With PBEsol + dilute-defect thermodynamics, we obtain for tetragonal AlRe<sub>2</sub> (space group I4/mmm) (0.2 atomic percent excess aluminum) (remark: the same calculation in r2SCAN missed its lab check on diffusion in compounds; the path's top is no true saddle, so the barrier is a little low) a Q<sub>eff</sub> (Re vacancy, ∥ c, 300 °C), formation plus migration of 5.98 eV.